r2SCAN + SOC predicts that NiAs-type MgSe (P63/mmc) has a depth of the split-off band below the valence-band maximum of 0.41 eV, a spin splitting of the valence band of 0.00 meV, a valence-band spin-splitting coefficient α of 0.00 eV Å, a conduction-band spin splitting of 0.00 meV and a SOC-induced spin-splitting parameter α (conduction band) of 0.00 eV Å. r2SCAN+rVV10 predicts that AgInTeSe (Cc, No. 9) has an electron effective mass at 15° from the normal to the ab plane of 0.065 mₑ, an effective mass of electrons along the crystallographic b axis of 0.078 mₑ and an electron m* at 15° relative to the a axis of 0.079 mₑ.